First-principles data

antifluorite lithium telluride by GW (G0W0 from PBE) => theoretical smallest direct gap 4.641 eV
PdNiSi4 (No. 123) by PBE => lowest optical phonon at the zone centre (negative if imaginary) 97.71 cm⁻¹